Calculated properties

Calculations on initially bare W(110), after adsorbing 14.2 N per nm² (0.85 nm² cell) with r2SCAN+rVV10 (remark: a rebuilt layer, which a real surface needn't reach) yield a mean Bader charge before the modification, lifted surface W bonded to 3 N of the added atoms of -0.07 e, a mean Bader charge of lifted surface W bonded to 3 N from the added atoms, after modification of 1.54 e, a W–W distance prior to modification, averaged over the intact back bonds of a lifted surface W that ends up bound to 3 added N of 2.739 Å and an average length of the intact W–W back bonds after surface modification, for a lifted surface W bonded to 3 added N of 2.653 Å.
Calculations on AlN(0001), with three F for every four top Al atoms, after adsorbing 6.0 HF per nm² (1.00 nm² cell) with r2SCAN+rVV10 (remark: a rebuilt layer, which a real surface needn't reach; the polar slab has an unscreened field) yield a mean Bader charge before the modification, lifted surface Al bonded to 2 F of the added atoms of 2.53 e, a mean Bader charge of lifted surface Al bonded to 2 F from the added atoms, after modification of 2.62 e, a mean length of the intact back bonds to F, N before the modification (lifted surface Al bonded to 2 F of the added atoms) of 1.873 Å and a mean length of the intact back bonds to F, N after the modification (lifted surface Al bonded to 2 F of the added atoms) of 1.883 Å.
Calculations on hexagonal 4H-SiC(112̄0), initially bare, with S adsorbed at 14.9 per nm² (1.07 nm² surface cell) with r2SCAN+rVV10 (remark: a rebuilt layer, which a real surface needn't reach) yield a q_C from Bader analysis before modification, averaged over surface C that will bond to 1 added S of -2.78 e, a mean Bader charge of surface C bonded to 1 added S, after modification of -1.69 e, a dbb(C–Si), mean over intact back bonds, before modification, surface C bonded to 1 added S of 1.787 Å and an average length of the unbroken C–Si back bonds after surface modification, for surface C atoms with 1 added S attached of 1.935 Å.
Calculations on initially bare, fully dehydroxylated (siloxane-bridged) α-quartz SiO₂(0001) after loss of 4.9 O/nm² and uptake of 2 Cl per O lost (1.44 nm² surface cell) with r2SCAN+rVV10 (remark: a rebuilt layer, which a real surface needn't reach) yield a q_Si from Bader analysis before modification, averaged over surface Si that will bond to 1 added Cl of 3.35 e, a mean Bader charge of surface Si bonded to 1 added Cl, after modification of 3.30 e, a dbb(Si–O), mean over intact back bonds, before modification, surface Si bonded to 1 added Cl of 1.611 Å and an average length of the unbroken Si–O back bonds after surface modification, for surface Si atoms with 1 added Cl attached of 1.614 Å.
With r2SCAN+rVV10, we obtain for initially bare ZrN(100), after adsorbing 4.8 S per nm² (0.84 nm² cell) (remark: a rebuilt layer, which a real surface needn't reach) a mean Bader charge before the modification, lifted surface Zr bonded to 3 S of the added atoms of 1.99 e, a mean Bader charge of lifted surface Zr bonded to 3 S from the added atoms, after modification of 2.08 e, an average length on the unmodified surface of the back bonds to N that stay intact, for surface Zr later lifted and bonded to 3 added S of 2.293 Å and a mean interatomic distance r(Zr–N) in the modified structure for intact back bonds of outward-displaced surface Zr coordinated by 3 added S of 2.291 Å.
Calculations on initially bare InP(110), after adsorbing 4.1 N per nm² (1.47 nm² cell) with r2SCAN+rVV10 (remark: a rebuilt layer, which a real surface needn't reach) yield a mean Bader charge before the modification, lifted surface P bonded to 4 N of the added atoms of -0.96 e and a mean Bader charge of lifted surface P bonded to 4 N from the added atoms, after modification of 3.55 e.
Calculations on an initially bare Y₂O₃(111) slab in the bixbyite structure with 3.1 O/nm² removed and 2 Br added in place of each (1.94 nm² surface cell) with r2SCAN+rVV10 (remark: a rebuilt layer, which a real surface needn't reach) yield a q_Y from Bader analysis before modification, averaged over surface Y that will bond to 2 added Br of 2.19 e, a mean Bader charge of surface Y bonded to 2 added Br, after modification of 2.16 e, a dbb(Y–O), mean over intact back bonds, before modification, surface Y bonded to 2 added Br of 2.269 Å and an average length of the unbroken Y–O back bonds after surface modification, for surface Y atoms with 2 added Br attached of 2.248 Å.
With r2SCAN+rVV10, we obtain for initially clean In₀.₅Ga₀.₅As(110) after adsorption of 2.7 Cl atoms per nm² (1.46 nm² surface cell) (remark: a rebuilt layer, which a real surface needn't reach; the alloy is an ordered stand-in) a mean Bader charge before the modification, lifted surface In bonded to 2 Cl of the added atoms of 0.74 e, a mean Bader charge of lifted surface In bonded to 2 Cl from the added atoms, after modification of 1.18 e, an average length on the unmodified surface of the back bonds to As that stay intact, for surface In later lifted and bonded to 2 added Cl of 2.603 Å and a mean interatomic distance r(In–As) in the modified structure for intact back bonds of outward-displaced surface In coordinated by 2 added Cl of 2.652 Å.
Calculations on O/Rh(111) with 8.0 O atoms nm⁻² adsorbed on the originally clean surface (0.75 nm² surface cell) with r2SCAN+rVV10 (remark: r2SCAN+rVV10's magnetism here may be an artefact) yield a q_Rh from Bader analysis before modification, averaged over surface Rh that will bond to 1 added O of -0.05 e, a mean Bader charge of surface Rh bonded to 1 added O, after modification of 0.27 e, a dbb(Rh–Rh), mean over intact back bonds, before modification, surface Rh bonded to 1 added O of 2.668 Å and a mean bond distance from surface Rh carrying 1 added O to its back-bonded Rh neighbors, intact bonds, after modification of 2.676 Å.
With r2SCAN+rVV10, we obtain for initially bare Pd(111), after adsorbing 22.9 O per nm² (0.79 nm² cell) (remark: a rebuilt layer, which a real surface needn't reach; its electronic state is in doubt; r2SCAN+rVV10's magnetism here may be an artefact) a q_Pd from Bader analysis before modification, averaged over surface Pd that will bond to 1 added O of 0.03 e, a mean Bader charge of surface Pd bonded to 1 added O, after modification of 0.25 e, a dbb(Pd–Pd), mean over intact back bonds, before modification, surface Pd bonded to 1 added O of 2.749 Å and a mean bond distance from surface Pd carrying 1 added O to its back-bonded Pd neighbors, intact bonds, after modification of 2.748 Å.
With r2SCAN+rVV10, we obtain for a restructured form of adsorbate-free C54-TiSi₂(001) after adsorbing 15.3 S per nm² (1.57 nm² surface cell) (remark: a rebuilt layer, which a real surface needn't reach) a q_Ti from Bader analysis before modification, averaged over surface Ti that will bond to 1 added S of 1.29 e, a mean Bader charge of surface Ti bonded to 1 added S, after modification of 1.34 e, a dbb(Ti–Si), mean over intact back bonds, before modification, surface Ti bonded to 1 added S of 2.713 Å and an average length of the unbroken Ti–Si back bonds after surface modification, for surface Ti atoms with 1 added S attached of 2.733 Å.
Calculations on HCl/hydroxylated m-ZrO₂(001), θ(HCl) = 7.5 nm⁻², bridging OH before adsorption 7.5 nm⁻² (1.07 nm² surface cell) with r2SCAN+rVV10 (remark: a rebuilt layer, which a real surface needn't reach) yield a q_Zr from Bader analysis before modification, averaged over surface Zr that will bond to 1 added Cl of 2.66 e, a mean Bader charge of surface Zr bonded to 1 added Cl, after modification of 2.68 e, a dbb(Zr–O), mean over intact back bonds, before modification, surface Zr bonded to 1 added Cl of 2.140 Å and an average length of the unbroken Zr–O back bonds after surface modification, for surface Zr atoms with 1 added Cl attached of 2.136 Å.
Calculations on Cl-adsorbed Si(111) (θ = 11.7 Cl/nm², clean starting surface: 2×2 with adatoms and rest atoms) (1.53 nm² surface cell) with r2SCAN+rVV10 (remark: a rebuilt layer, which a real surface needn't reach) yield a mean Bader charge before the modification, lifted surface Si bonded to 3 Cl of the added atoms of 0.13 e, a mean Bader charge of lifted surface Si bonded to 3 Cl from the added atoms, after modification of 2.24 e, a Si–Si distance prior to modification, averaged over the intact back bonds of a lifted surface Si that ends up bound to 3 added Cl of 2.470 Å and an average length of the intact Si–Si back bonds after surface modification, for a lifted surface Si bonded to 3 added Cl of 2.453 Å.
Calculations on initially bare amorphous HfO2, after adsorbing 10.0 HCl per nm² (1.20 nm² cell) with r2SCAN+rVV10 (remark: a rebuilt layer, which a real surface needn't reach; one patch of a glass that a learned potential made) yield a mean Bader charge before the modification, lifted surface O bonded to 1 H of the added atoms of -1.36 e, a mean Bader charge of lifted surface O bonded to 1 H from the added atoms, after modification of -1.31 e, an average length on the unmodified surface of the back bonds to Hf that stay intact, for surface O later lifted and bonded to 1 added H of 2.154 Å and a mean interatomic distance r(O–Hf) in the modified structure for intact back bonds of outward-displaced surface O coordinated by 1 added H of 2.084 Å.
With r2SCAN+rVV10, we obtain for H/Mo(100) with 2.5 H atoms nm⁻² adsorbed on the originally clean surface (0.79 nm² surface cell) (remark: r2SCAN+rVV10's magnetism here may be an artefact) a q_Mo from Bader analysis before modification, averaged over surface Mo that will bond to 1 added H of -0.10 e, a mean Bader charge of surface Mo bonded to 1 added H, after modification of 0.17 e, a dbb(Mo–Mo), mean over intact back bonds, before modification, surface Mo bonded to 1 added H of 2.713 Å and a mean bond distance from surface Mo carrying 1 added H to its back-bonded Mo neighbors, intact bonds, after modification of 2.808 Å.
With r2SCAN+rVV10, we obtain for the SrO-terminated (001) surface of tetragonal SrTiO₃, bare before adsorbing 7.4 HF per nm² (1.21 nm² surface cell) (remark: a rebuilt layer, which a real surface needn't reach) a mean Bader charge before the modification, lifted surface O bonded to 2 H of the added atoms of -1.39 e, a mean Bader charge of lifted surface O bonded to 2 H from the added atoms, after modification of -1.27 e, an average length on the unmodified surface of the back bonds to Sr that stay intact, for surface O later lifted and bonded to 2 added H of 2.758 Å and a mean interatomic distance r(O–Sr) in the modified structure for intact back bonds of outward-displaced surface O coordinated by 2 added H of 2.701 Å.